{"compound": "AuPd3Ca2", "space_group": "R-3m, No. 166", "method": "rMS-RPBEl", "volume [Å³ per atom]": 19.6}